We ran r2SCAN meta-GGA on the Si-doped (11-22)[1-100] symmetric tilt GB in hcp Ru (substitutional at the most compressed Ru site, one solute per 0.95 nm²) (remark: this method missed its lab check) and found that its ΔE_seg (bulk Ru substitutional reference, negative = exothermic segregation) is -0.11 eV.